First-principles data

* substitutional H on an O site in amorphous gallium zinc oxide (Ga/Zn = 1/5): HSE06 (remark: a learned potential made the glass; not checked against measurements) standard deviation of the easiest single hop's barrier height over sites, for H hopping from metal to metal in charge state +1 0.55 eV
* MoOF4 + Al(C2H5)3 → MoO(C2H5)F3 + Al(C2H5)2F (gas-phase ligand exchange): ωB97M-V//ωB97X-D3(BJ) (remark: not checked against measurements) enthalpy of reaction at 298 K -100.5 kJ/mol, reaction Gibbs energy ΔrG at 100 °C and 1 bar -106.7 kJ/mol, reaction Gibbs energy ΔrG at 200 °C and 1 bar -108.7 kJ/mol, reaction Gibbs energy ΔrG at 300 °C and 1 bar -110.7 kJ/mol, reaction Gibbs energy ΔrG at 400 °C and 1 bar -112.8 kJ/mol
* bare (110) face of Mo, one impact of a neutral 50 eV Ar atom, at normal incidence, aiming point 0.1 Å from the center of the largest gap between surface atoms, line of incidence 1.56 and 1.72 Å from two surface Mo atoms, substrate at 0 K, depths relative to the highest substrate atom, positive into the substrate: r2SCAN molecular dynamics (remark: one trajectory, not a mean) kinetic energy (KE) of the substrate atoms at a simulation time of 27.9 fs 4.76 eV, kinetic energy (KE) of the substrate atoms at a simulation time of 34.1 fs 11.12 eV, kinetic energy (KE) of the substrate atoms at a simulation time of 38.5 fs 18.32 eV, kinetic energy (KE) of the substrate atoms at a simulation time of 66.8 fs 23.07 eV, kinetic energy (KE) of the substrate atoms at a simulation time of 123.9 fs 11.53 eV, kinetic energy (KE) of the substrate atoms at a simulation time of 158.3 fs 9.53 eV
* sapphire (aluminium oxide), carbon atom occupying an oxygen lattice site (C_O): DD-RSH-CAM (remark: an unsure finite-size correction; the carriers may be the host's own; a charge may not be stable; the host's gap may be too wide) E(+5/+6) - E_VBM 1.61 eV, E_CBM - E(+5/+6) 8.38 eV
* monoclinic zirconium oxide, titanium atom occupying a zirconium lattice site (Ti_Zr), μ_tot(q = +2) = 2 μB, μ_tot(q = +1) = 1 μB: HSE06 (remark: the same atoms are lower as another defect; from an extrapolated curve; such values missed their lab check) lattice relaxation energy in charge state +2, starting from the relaxed structure of charge state +1 1.19 eV, Huang-Rhys parameter for charge state +2, from the relaxed geometry of charge state +1 29
* P at the Σ11 (332) symmetric tilt boundary about [1-10] in fcc Cu, solute in place of Cu, solute density per area 3.34 nm⁻²: LAK + Landauer transport (remark: the same calculation in r2SCAN missed its lab check on pure metals' clean boundaries; may not be converged) ΔRA relative to the clean boundary 0.211 fΩ m², ASR (area-specific resistance) 0.398 fΩ m², average reflection probability R 30.9 %, conductance per area from the Landauer formula 0.7752 ×10¹⁵ S/m²
* added chlorine atom in amorphous Ta50C25N25, in one cell, at the highest saddle of the easiest endless path, with nearby atoms Ta 2.44, Ta 2.48, C 2.49, Ta 2.51, Ta 2.62, N 2.70, C 2.76, N 2.77, C 2.79, Ta 2.83, Ta 3.00 Å away: r²SCAN (remark: a learned potential made the glass) Bader effective charge of Cl -0.73 e, estimated partial volume per Cl atom 17.7 Å3, largest displacement of any host atom (here C) 1.30 Å
* SiO2(0001) (α-quartz, 9.7 geminal SiOH/nm²), etch step (*O)2SiF2 + HCl(g) + NH3(g) → (*O)SiClF2 + *OH + NH3(g) (HCl breaking the Si-O back bond, with NH3 as the proton's relay), in-plane cell area of 1.44 nm²: RPBE//r2SCAN+rVV10 (remark: r2SCAN+rVV10 missed its lab check on barriers; a better way to the gas may need less; a higher saddle may lie on the way; a proton is already shared or passed in the adsorbed state; the saddle covers only a later part of the step) overall reaction barrier, taken as the greatest climb from any state to a later one on the energy profile including desorption 2.16 eV